transition-state theory on HSE06-D3(BJ)//r2SCAN+rVV10 predicts that the reaction O-Ni(dmamp)* + H2O → O-Ni(OH)* + Hdmamp (co-reactant's ligand exchange; following O-H* + Ni(dmamp)2 → O-Ni(dmamp)* + Hdmamp; the grafted Ni is bonded to one O and one OH of the surface; dmamp = 1-dimethylamino-2-methyl-2-propoxo) on α-cristobalite SiO₂(101) surface with a single-silanol density of 4.9 nm⁻² (1.63 nm² cell) (remark: r2SCAN+rVV10 missed its lab check on barriers; a lower path may exist; a spin crossing wasn't calculated; its electronic state is in doubt; the products lie above the transition state; the reference surface isn't in its lowest form; the reference surface relaxed to a lower form) has a log rate (base 10, s⁻¹ per free site) with the gas at 1 Torr as the initial state, at 100 °C of 0.0, a log rate (base 10, s⁻¹ per free site) with the gas at 1 Torr as the initial state, at 200 °C of 0.3, a log rate (base 10, s⁻¹ per free site) with the gas at 1 Torr as the initial state, at 300 °C of 0.5 and a log rate (base 10, s⁻¹ per free site) with the gas at 1 Torr as the initial state, at 400 °C of 0.7.
transition-state theory on RPBE//r2SCAN+rVV10 predicts that the etch step (*Ge)(*GeH)2GeI + HI(g) → (*GeH)2GeI2 + *GeH (HI breaking the Ge-Ge back bond) on slab of Ge(110) whose top-layer atoms are each capped with one H (1.36 nm² cell) (remark: r2SCAN+rVV10 missed its lab check on barriers; other bonds change too) has a log10 of the rate of passage through the TS in s⁻¹ per free site from the gas-phase reactant at 1 Torr and 25 °C of -31.1, a log10 of the rate of passage through the TS in s⁻¹ per free site from the gas-phase reactant at 1 Torr and 250 °C of -16.3 and a log10 of the rate of passage through the TS in s⁻¹ per free site from the gas-phase reactant at 1 Torr and 600 °C of -8.3.
transition-state theory on HSE06-D3(BJ)//r2SCAN+rVV10 with a CCSD(T) cluster correction predicts that the etch step (*N)SiF3 + H2O(g) → *NH + SiF3(OH)(g) (H2O breaking the last Si-N back bond; once the site has reacted with 2 HF; the site also has a dative bond to *NH2) on β-Si₃N₄(101̄0) with NH₂ and NH coverages of 4.5 and 4.5 nm⁻² (1.32 nm² cell) (remark: r2SCAN+rVV10 missed its lab check on barriers; a higher saddle may lie on the way) has a log10 of the rate of passage through the TS in s⁻¹ per free site from the gas-phase reactant at 1 Torr and 25 °C of -4.1, a log10 of the rate of passage through the TS in s⁻¹ per free site from the gas-phase reactant at 1 Torr and 250 °C of -1.7, a log10 of the rate of passage through the TS in s⁻¹ per free site from the gas-phase reactant at 1 Torr and 600 °C of -0.4, a log10 of the elementary-step rate constant in s⁻¹ from the adsorbed state at T = 25 °C of -3.2, a log10 of the elementary-step rate constant in s⁻¹ from the adsorbed state at T = 250 °C of 3.2 and a log10 of the elementary-step rate constant in s⁻¹ from the adsorbed state at T = 600 °C of 6.5.